Calculated properties

rock-salt PbSe (Fm-3m), Cu on Pb's site
functional: DD-RSH-CAM
r$_{min}$(Cu–Se), charge state q = -1: 2.46 Å
off-center displacement of Cu (charge state -1): 1.23 Å